DFT results

rhombohedral PtAg2F (R3m, rhombohedral), (0001) surface plane, slab: large
functional: DFT (r2SCAN)
DFT-r2SCAN H2O adsorption energy: -1.14 eV
DFT-r2SCAN NH3 adsorption energy: -1.63 eV
adsorption energy of H2O relative to that of NH3 at the r²SCAN level: 0.49 eV

orthorhombic Ca2Bi2O7 (Imma, orthorhombic), element: O, face: (0 1 0)
functional: DFT (r2SCAN)
surface V_O formation energy: -0.77 eV

tetragonal Y3Ni8Ge8 (I4/mmm, tetragonal), compare: mixture
functional: DFT (LDA)
calculated E_g (LDA): 0.00 eV

Li12O4ICl3 (Im-3m)
functional: DFT (r2SCAN)
enthalpy of formation: -1.89 eV per atom

triclinic GdIn11Ge6Te35Se (P1, triclinic)
functional: hybrid DFT (HSE06)
calculated band gap E_g: 1.18 eV

orthorhombic NaPtAsS2 (Pca21, orthorhombic)
functional: r2SCAN, over all directions
electron effective mass m*: 0.46 mₑ

orthorhombic MgNiGa2 (Cmcm, orthorhombic)
functional: DFT (r2SCAN)
bulk modulus B: 95 GPa

rhombohedral BN (R3m, rhombohedral), (11-20) surface plane
functional: DFT (r2SCAN)
E_vac − E_VBM: 6.86 eV